{"formula": "Pt (platinum)", "sg": "Fm-3m", "case": "Co solute atom at the (111) surface, vicinal (332) face without reconstruction, 12.8 Å terraces separated by close-packed B ledges (triangular microfacets), one ledge-attached Co adatom per 8.3 Å of ledge", "xc": "LDA on rescaled PBEsol geometries", "magnetic moment of Co [μB]": 2.0}
{"formula": "Ta (tantalum metal)", "sg": "Im-3m", "case": "cobalt on a tantalum site at a coherent twin boundary (CTB) on (112), after a lateral shift from the ideal structure", "xc": "r2SCAN", "magnetic moment of Co (on the site nearest the fault plane) [μB]": 1.33, "magnetic moment of Co (far from the fault) [μB]": 1.40}